Task: estimate the HSE06 hybrid DFT result for near-interfacial O_i defect in an a-HfO2/a-InGa3Zn2O8 stack (d = 0.1 Å into a-HfO2 (interface 2), coordination 1 In + 2 O for charge +2 and 2 Ga + 1 In + 1 Zn for charge -2) (remark: one site in one model; the defect moves or rebonds away from this site; this method missed its lab check).
Answer: isotropic HFCC (17O) of the atom with the largest spin population, charge state -1 -64.1 MHz